Computed values

Calculations on HfRu2In (space group Fm-3m) with PET-OMat-S (machine-learned potential) yield a vL (polycrystal) of 4.807 km s⁻¹, a S-wave velocity of the polycrystalline material of 2.522 km s⁻¹ and a ΘD (elastic) of 327.5 K.